Formula	Symmetry	Method	Remark	Energy of mixing ΔE_mix (reference states: ZrTe and ZrSe, both in space group P63/mmc) [meV atom⁻¹]
Zr2TeSe	Amm2	LDA	doubtful: it includes the strain energy of another functional's geometry	42.59